Simulation summary

Formula & Symmetry & Case & Functional & Remark & Conduction-band effective mass [mₑ] & experimental value \\
\hline
ordered KBr$_{0.5}$I$_{0.5}$ & P4/mmm & - & DFT (PBE) & - & 0.33 & - \\
HfPtS$_{4}$ & P2/m & - & DFT (PBE) & - & 0.44 & - \\
tetragonal bismuth scandium aluminum oxide (Bi$_2$ScAlO$_6$) & P4/mmm & - & DFT (PBEsol) & - & 0.15 & - \\
double perovskite Ba$_{2}$CaMoO$_{6}$ & - & (001) in-plane biaxial strain of -1.5% & DFT (PBE) & - & 0.87 & - \\
HfSi2N4 & P21/m & - & DFT (PBEsol) & doubtful & 0.95 & - \\
tungsten(VI) oxide & Cmcm & -3% strain applied along the [100] axis & DFT (PBEsol) & - & 0.35 & unstrained WO3 (P21/c): electron mass 0.9 m_e (298 K, approximate value) \\
lithium bismuthate & R3c & - & DFT (PBE) & - & 0.49 & - \\
AlCuLa$_{4}$O$_{8}$ & C2/m & +2.4% biaxial strain parallel to (010), zero out-of-plane strain & PBE+U & doubtful & 1.56 & - \\